r2SCAN gives Hf4FeCu [P4/mmm] a bulk modulus of 124 GPa.
r2SCAN gives Sc₂RuGeSi [C2/m, #12] a bulk modulus of 124 GPa.
r2SCAN gives Co₂NiPt₃ [Cmmm, #65] a bulk modulus of 228 GPa.
r2SCAN gives Ru₃IrO₈ [Immm, #71] a bulk modulus of 265 GPa.